Simulation summary

OsSi (space group Pm-3m) was studied in r2SCAN (remark: not checked against measurements), where its closed electron pocket share of the Fermi surface area equals 68 % and its relative Fermi surface area of closed hole-like pockets equals 32 %.

An ordered monolayer of the phosphonic acid C12H27O3P (R-PO(OH)2 → RPO3H* + ½ H2, R = dodecyl) on bare Cu(111) (3.64 molecules per nm², 1 per cell) was studied in rev-vdW-DF2 (remark: this kind of calculation missed its lab check; such changes were mostly too negative), where its work function shift relative to the uncoated surface equals -0.98 eV.

the gas-phase reaction GeH2(SMe2) → GeH2 + Me2S was studied in CCSD(T)//PBE0-D3(BJ) (remark: not checked against measurements), where its BDE at 298 K equals 94.3 kJ/mol.

Ga-doped SiGe (F-43m, 6.25% of Ge sites substituted, 1.5×10²¹ cm⁻³) (ordered alloy, periodic array of neutral dopants, at the undoped r2SCAN lattice, no spin-orbit coupling) was studied in TASK on r2SCAN geometries (remark: not checked against measurements), where its dopant scattering strength for holes 0.36 eV from the band edge at scattering vector 0.80 Å⁻¹, as rms matrix element times cell volume equals 90 eV Å³.

Within PBEsol ΔSCF on r2SCAN geometries, a complex of phosphorus substituting for silicon and sulfur substituting for oxygen in quartz (SiO2) (space group P3_221) (charge +1, atom: O with 1 P at 1.53 Å and 1 Si at 1.69 Å, 1.5 Å from the defect) (remark: such values missed their lab check) is found to have an EB(O 1s) − EB(O 1s, perfect crystal) of 2.19 eV.

Within r2SCAN, Sn-doped non-polar orthorhombic HfO2 (Pbcn), Sn on 6.25% of cation sites, 3.12% of O sites vacant and uncompensated (stress-free, one quasi-random Hf30Sn2O62 cell) (remark: not checked against measurements) is found to have a shortest edge length of the pseudo-cubic unit cell of 4.905 angstrom, an intermediate pseudocubic lattice parameter of 5.218 angstrom and a longest pseudocubic lattice parameter of 5.729 angstrom.

The reaction Ga* + F* + SiCl4(g) → GaCl* + SiFCl3(g) at a top Ga atom (originally bonded to 6 F) on GaF3(01-12) (6-fold coordinated site) (2.01 nm² cell) was studied in HSE06-D3(BJ)//r2SCAN+rVV10 (remark: not checked against measurements), where its ligand uptake energy (negative = exothermic) equals -0.75 eV.

Within PBEsol, interstitial P in Nb (space group Im-3m) (remark: not checked against measurements) is found to have a formation energy relative to the most stable P site of 1.12 eV.

Within HSE06, O interstitial in amorphous In-Ga-Zn-O (In:Ga:Zn = 2:1:3) (at a site where it rests at charge 0 as a peroxide ion, with O bonded to Zn at 1.90 Å, Zn at 2.05 Å, and O bonded to Zn at 2.08 Å, Zn at 2.12 Å, In at 2.14 Å, Fermi level at the conduction band minimum, against ½O2) (remark: a learned potential made the glass; not checked against measurements, and a related check on crystals missed; one site in one model) is found to have an E_f (q = 0) of 0.85 eV and an E_f (q = -2) of -1.11 eV.

Within PBEsol + transition-state theory with r2SCAN vibrations, the Si adatom on Si-terminated C49 ZrSi2(021) (ideal cut) (remark: the same calculation in r2SCAN missed its lab check on pure metals' adatoms; a lower path may exist; another, rearranged cut of this plane is lower; this ideal face wouldn't be stable in equilibrium) is found to have a log10 of the surface-defect hopping diffusivity in cm²/s at 300 °C, transverse to [100] of -13.2.

Within one-shot HSE06 on r2SCAN+rVV10 orbitals and geometries, a free-standing (100) film of 12 cation layers cut from tetragonal (P42/nmc) Hf0.5Zr0.5O2 (indexed on a 3.6 × 3.6 × 5.2 Å cell, Hf and Zr in alternate planes, bare) (remark: not checked against measurements) is found to have a bulk energy of the parent phase with respect to monoclinic P21/c bulk of 125.5 meV per cation.

Within r2SCAN+rVV10, the reaction Mo(PhEt)2 → C16H19Mo* + H* (by C-H scission, on the surface's metal atoms; Mo(PhEt)2 = bis(ethylbenzene)molybdenum) at a full inhibitor layer of pyridine (bound by pyridine → C5H4N* + ½ H2; 4.5 per nm²) on TiN(100) (clean surface) (1.78 nm² cell) (remark: not checked against measurements; its electronic state is in doubt; other bonds change too; the inhibitors move aside, over an unknown barrier) is found to have an activation barrier relative to the adsorbed state of 2.67 eV.

manganese at the coincidence-lattice interface of copper (111) with the titanium-terminated (111) face of TiN (substituting on the most compressed Cu site, one solute atom per 0.66 nm², matched at 4:3 surface cells, rotated by 30°, TiN strained by -2.4% and -2.4%) was studied in r2SCAN (remark: not checked against measurements; an idealized interface, with no sites tried inside the TiN), where its E_seg relative to a substitutional site in bulk Cu (negative if bound) equals 0.00 eV.

perovskite SrTiO3 with 1 Sr replaced by La and 1 Ti by Al in a supercell of 4 formula units (lowest arrangement found, (111) film at +2% biaxial strain, space group P1) was studied in PBEsol (remark: not checked against measurements; for one orientation of the dopants), where its strain energy E_strain relative to the zero-stress cell equals 48.8 meV per formula unit and its average in-plane stress (tensile positive) equals 6.7 GPa.

An In atom (bonded to 5 O and 1 H; to 5 O without the defect; 2.04 Å from the defect) at interstitial H (charge -1; as H on metal; nearest metals In at 1.9 Å, In at 2.0 Å, In at 2.2 Å, Zn at 2.9 Å and Ga at 3.2 Å) in amorphous multicomponent oxide with In, Ga and Zn cations in a mole ratio of 2:2:1 was studied in r2SCAN (remark: such values missed their lab check, which had only other elements; a learned potential made the glass; usually not the lowest form at this charge), where its ¹¹⁵In NMR quadrupolar coupling parameter C_Q equals -339 MHz and its quadrupolar asymmetry parameter ηQ equals 0.46.

Within r2SCAN, an excess Ag atom in non-crystalline WSi2 (relaxed from the largest voids, mean over sites) (remark: a learned potential made the glass) is found to have a Bader effective charge of Ag at the easiest hop's saddle, positive for electron loss of -0.41 e, a Bader volume of Ag at the transition state of the easiest hop of 17.3 Å³, a magnetic moment of Ag at the easiest hop's saddle of 0.0 Bohr magnetons and a d_min(Ag–X), X = any atom, at the lowest-energy-barrier saddle point of 2.38 angstrom.

the gas-phase dissociative electron attachment e⁻ + ZrCpH3 → ZrCpH2 + H⁻ was studied in CCSD(T)//ωB97X-D3(BJ) (remark: not checked against measurements), where its thermodynamic threshold energy at 0 K equals 2.39 eV.

An O atom (in MoO2; bonded to Mo, and to Zn of the surface; one of 2 alike) of the adsorbed product of the step MoO2Cl* → MoO2* + Cl* (earlier: MoO2Cl2 dissociates at its bond to Cl) on bare (10-10) facet of hexagonal wurtzite ZnO (coverage 0.75 per nm²) was studied in HSE06 ΔSCF on r2SCAN+rVV10 geometries (remark: not checked against measurements; the product may have lower forms), where its O 1s BE shift (reference: O attached to Mo in MoO2Cl2 vapor) equals -3.28 eV.

gaseous WPhF5 (name: pentafluoro(phenyl)tungsten) was studied in ωB97X-D3(BJ), where its W–C interatomic distance (central atom to ligand) equals 2.103 angstrom, its minimum center–ligand bond length r(W–F) equals 1.842 angstrom, its longest W–F distance from the central atom to a ligand equals 1.872 angstrom, its minimum bond angle θ(C–W–F) equals 82 °, its largest carbon–tungsten–fluorine bond angle equals 159 ° and its θ_min(F–W–F) equals 83 °.

Within CCSD(T)//ωB97X-D3(BJ), the gas-phase dissociative electron attachment e⁻ + InF2(OH) → InF2⁻ + OH (remark: not checked against measurements) is found to have a thermodynamic threshold energy at 0 K of 0.28 eV.

Hexanethiol adsorbed on bare W(110) (1.13 nm² cell, gas at 10 Pa) was studied in transition-state theory on rev-vdW-DF2//r2SCAN+rVV10 (remark: this method missed its lab check on desorption), where its common logarithm of the fraction of sites occupied by the intact molecule at equilibrium at 250 °C, disregarding reactions equals 0.0.

A complex of phosphorus substituting for silicon and the hydrogen interstitial in hafnon (HfSiO4) (charge -2, C1 symmetry, local vibrational mode: the highest of 2, mainly a stretch of Si-H) was studied in PBEsol at r2SCAN's lattice (remark: the structure may be metastable in r2SCAN; rough, as the stretch pulls hard on its neighbours), where its harmonic vibrational frequency equals 2006 cm^-1.

the solid phase of Ga2I6 (molecular crystal, space group P21/c, 2 formula units per primitive cell) was studied in r2SCAN-D4//rev-vdW-DF2 (remark: the same calculation in rev-vdW-DF2 missed its lab check on differences between like compounds; melting and decomposition are ignored), where its log10 of the vapor pressure in Pa at 25 °C equals -0.5, its log10 of the vapor pressure in Pa at 100 °C equals 2.6, its log10 of the vapor pressure in Pa at 150 °C equals 4.1, its log10 of the vapor pressure in Pa at 200 °C equals 5.3 and its temperature for a sublimation pressure of 1 Torr equals 359 K.

Calcium substituting for gallium in ZnInGaO4 (space group R3m) (ordered model, charge -1, no free-carrier scattering, averaged over directions) was studied in r2SCAN + T-matrix and Boltzmann transport (remark: this method missed its lab check on dopants that give free carriers; the defect's scattering is probably a little low; the real, disordered material conducts heat much less well), where its phononic thermal conductivity at room temperature with 1 × 10¹⁷ defects per cubic centimeter equals 24.8 W m⁻¹ K⁻¹, its phonon heat conductivity for 1 × 10¹⁸ defects per cubic centimetre at room temperature equals 24.7 W m⁻¹ K⁻¹, its phonon contribution to the thermal conductivity at room temperature with 1 × 10¹⁹ defects per cm³ equals 24.4 W m⁻¹ K⁻¹, its phonon thermal conductivity at room temperature and a defect density of 1 × 10²⁰ cm⁻³ equals 22.1 W m⁻¹ K⁻¹ and its lattice thermal conductivity (LTC) with 1 × 10^21 defects/cm^3 at room temperature equals 15.1 W m⁻¹ K⁻¹.